Calculated properties

- methylated amorphous SiO2 (a model of SiOCH), with 2.8 Si-CH3 and 1.4 OH per nm², (dimethylamino)dimethyl(octyl)silane adsorbed, 2.90 nm² cell: transition-state theory on optB88-vdW//r²SCAN+rVV10 (remark: not checked against measurements; one patch of a glass that a learned potential made; the slab may have a lower form) Arrhenius activation energy of molecular desorption at 250 °C 1.31 eV, base-10 logarithm of the rate constant for desorption of the intact molecule in s⁻¹ at 150 °C 5.3, base-10 logarithm of the rate constant for desorption of the intact molecule in s⁻¹ at 250 °C 8.3, base-10 logarithm of the rate constant for desorption of the intact molecule in s⁻¹ at 350 °C 10.3, base-10 logarithm of the rate constant for desorption of the intact molecule in s⁻¹ at 450 °C 11.7